First-principles data

At the PBEsol ΔSCF on r2SCAN+rVV10 geometries level, a surface Co atom (bonded to 7 Si, and to Ge of the adsorbate; 0.5 Å below the adsorbate-free surface's top heavy atom) beside reacted GeH4 (split into GeH2 (on Co and Si) and 2 × H (on Si)) on adsorbate-free CoSi2(111) cut to expose an intact Si-Co-Si sandwich layer (areal coverage of 0.91 per square nanometer) (remark: its lab check passed, but had no case like this; other products may be lower) shows a Co 2p3/2 binding energy shift relative to the substrate peak of 0.08 eV.